Task: estimate the PBE result for hexagonal YAgO2 (No. 194).
Answer: ΔEf -2.32 eV per atom

Q: What does rev-vdW-DF2 give for monoclinic Sn2Ge2SSe3 (No. 6)?
A: The ΔEf is -0.39 eV per atom.

Task: estimate the PBE+D3(BJ) result for rhombohedral Mg2SbI (No. 160).
Answer: ΔEf -0.49 eV per atom

Q: What does PBE give for rhombohedral SbGaPAs (No. 160)?
A: The ΔEf is -0.02 eV per atom.

Task: estimate the AM05 result for rhombohedral Cd2SbCl (No. 166).
Answer: ΔEf -0.24 eV per atom

Task: estimate the revPBE result for orthorhombic BiSc6AlN8 (No. 25) (remark: doubtful: it includes the strain energy of another functional's geometry).
Answer: ΔEf -1.21 eV per atom

Q: What does PBE give for TiSiO4 (P2)?
A: The ΔEf is -2.91 eV per atom.

Q: What does PBE give for Ca5Ge3H (I4/mcm)?
A: The ΔEf is -0.63 eV per atom.

Q: What does PBEsol give for CuPt-ordered InGaP2 (No. 160)?
A: The ΔEf is -0.27 eV per atom.

Task: estimate the revTPSS result for tetragonal ZnInAl (No. 99) (remark: doubtful: it includes the strain energy of another functional's geometry).
Answer: ΔEf 0.16 eV per atom

Task: estimate the PET-OMat-S (machine-learned potential) result for trigonal Pt2In3 (No. 164).
Answer: ΔEf -0.47 eV per atom

Q: What does AM05 give for tetragonal CoRuCu4 (No. 123) (remark: doubtful: it includes the strain energy of another functional's geometry)?
A: The ΔEf is 0.88 eV per atom.

Q: What does LDA give for tetragonal TiVO4 (No. 119) (started as F222) (remark: doubtful: it includes the strain energy of another functional's geometry)?
A: The ΔEf is -3.06 eV per atom.

Q: What does PET-OMat-S (machine-learned potential) give for hexagonal FeBC (No. 186)?
A: The ΔEf is 0.07 eV per atom.

Task: estimate the r2SCAN result for KNbSe3 (R3m).
Answer: ΔEf -0.97 eV per atom

Task: estimate the LDA result for hexagonal KCuO (No. 194) (remark: doubtful: it includes the strain energy of another functional's geometry).
Answer: ΔEf -0.85 eV per atom

Q: What does PET-MAD-S 1.6 (machine-learned potential) give for trigonal Ti4S5Se3 (No. 156) (P3m1 order with 10% unlike pairs) (remark: doubtful: it includes the strain energy of another functional's geometry)?
A: The ΔEf is -1.27 eV per atom.

Q: What does PBE give for monoclinic Sc2InGaAl2N6 (No. 5) (remark: doubtful: it includes the strain energy of another functional's geometry)?
A: The ΔEf is -0.87 eV per atom.

Q: What does r2SCAN give for monoclinic CoPt3Si4 (No. 6) (remark: doubtful: it includes the strain energy of another functional's geometry)?
A: The ΔEf is -0.65 eV per atom.

Task: estimate the PBEsol result for orthorhombic Ta2NbN3 (No. 44).
Answer: ΔEf -1.37 eV per atom

Q: What does PBE give for tetragonal Ba2Co2OS2F2 (No. 139) (remark: doubtful: it includes the strain energy of another functional's geometry)?
A: The ΔEf is -1.88 eV per atom.

Task: estimate the PET-OMAD-S (machine-learned potential) result for β′-AgZn (Pm-3m).
Answer: ΔEf -0.07 eV per atom
In the lab, AgZn (Pm-3m) shows a formation enthalpy of -6.27 kJ/mol (β-brass (B2), 298 K).

Task: estimate the PET-OMAD-S (machine-learned potential) result for trigonal NbW (No. 156).
Answer: ΔEf 0.38 eV per atom

Q: What does PBE+D3 give for AgGaSSe (P3m1) (remark: doubtful: it includes the strain energy of another functional's geometry)?
A: The ΔEf is -0.14 eV per atom.

Task: estimate the LDA result for Hf3VS8 (P2/m) (remark: doubtful: it includes the strain energy of another functional's geometry).
Answer: ΔEf -1.47 eV per atom

Task: estimate the PET-OMat-S (machine-learned potential) result for tetragonal CaBi2Pb (No. 123).
Answer: ΔEf -0.36 eV per atom

Q: What does r²SCAN+rVV10 give for monoclinic In3Au5O4 (No. 12) (remark: doubtful: it includes the strain energy of another functional's geometry)?
A: The ΔEf is -0.23 eV per atom.

Task: estimate the PBE result for trigonal LaGdO2Te (No. 156).
Answer: ΔEf -2.89 eV per atom

Task: estimate the PET-MAD-S 1.6 (machine-learned potential) result for tetragonal TaNb2W4Al (No. 123).
Answer: ΔEf 0.00 eV per atom

Q: What does MACE-MPA-0 (machine-learned potential) give for tetragonal CaZrO2S (No. 123)?
A: The ΔEf is -2.64 eV per atom.

Task: estimate the MACE-MPA-0 (machine-learned potential) result for trigonal WSeTe (No. 164) (remark: doubtful: it includes the strain energy of another functional's geometry).
Answer: ΔEf -0.30 eV per atom

Q: What does MACE-MPA-0 (machine-learned potential) give for tetragonal EuPdRuAs2 (No. 129)?
A: The ΔEf is -0.74 eV per atom.